Compound; Space group; System; Method; Remark; Direct multiphonon capture cross-section at 300 K (electron capture at charge -1) [cm²]
monoclinic HfO2; P21/c; vacancy of Hf, net spin 1 μB at charge -1 and 0 μB at charge -2, in a metastable form at charge -2; HISS + one-dimensional multiphonon theory with HSE06 coupling; "one charge is never the lowest (negative U); one vibration describes it poorly; depends on where the coupling is taken; such values missed their lab check badly, and real capture can be far faster"; 1.2e-21